Q: What does PBEsol give for Sc4GaB3O12 (P-1)?
A: The lowest optical phonon frequency at Γ (imaginary shown as negative) is -235.5 cm⁻¹, the average high-frequency dielectric constant is 3.951 and the zero-frequency electronic refractive index (directional average) is 1.988.

Q: What does HSE06 give for magnesium selenide (MgSe₂) (R3̄m) (biaxially strained by +3.6% in the (0001) plane)?
A: The lowest optical phonon frequency at Γ (imaginary shown as negative) is 89.91 cm⁻¹.

Q: What does PBEsol give for B₂GeMgO₆ (R3̄) (biaxially strained by +1.5% in the (112̄0) plane)?
A: The lowest optical phonon frequency at Γ (imaginary shown as negative) is 248.9 cm⁻¹, the average high-frequency dielectric constant is 3.407 and the zero-frequency electronic refractive index (directional average) is 1.846.

Task: estimate the PBEsol result for Ca2CO4 (Pnma).
Answer: lowest optical phonon frequency at Γ (imaginary shown as negative) 65.89 cm⁻¹, average high-frequency dielectric constant 3.184 and zero-frequency electronic refractive index (directional average) 1.784

Q: What does PBEsol give for the Sr-Ca-Pt-Al compound SrCaPtAl (R3m)?
A: The lowest optical phonon frequency at Γ (imaginary shown as negative) is 78.12 cm⁻¹, the ab-plane electron-phonon resistivity at 300 K is 31.38 uOhm cm, the phonon contribution to the c-axis resistivity at 300 K is 41.79 uOhm cm, the electron-phonon coupling constant λ is 0.623 and the electron MFP at 300 K is 5.249 nm.

Q: What does vdW-DF-C09 give for SSe₃Sn₂ (Fmm2)?
A: The lowest optical phonon frequency at Γ (imaginary shown as negative) is -52.78 cm⁻¹.

Task: estimate the PET-OMat-S (machine-learned potential) result for GeSiZr₄ (I422).
Answer: lowest optical phonon frequency at Γ (imaginary shown as negative) 128.7 cm⁻¹

Task: estimate the SevenNet-0 (machine-learned potential) result for yttrium nickel telluride (Y₂Ni₂Te) (P6̄m2) (under biaxial strain of +2% in the (0001) plane, other dimensions fixed).
Answer: lowest optical phonon frequency at Γ (imaginary shown as negative) 80.34 cm⁻¹